Computed values

Task: estimate the r2SCAN+rVV10 result for CaLa₂SnO (P4/mmm, no. 123).
Answer: magnitude of C_Q(O) 0.365 MHz and highest NQR transition frequency for O 0.109 MHz

Task: estimate the r2SCAN+U result for SrMg₃₀CoO₃₂ (P4/mmm, no. 123).
Answer: magnitude of C_Q(Co) 106 MHz and highest NQR transition frequency for Co 21.6 MHz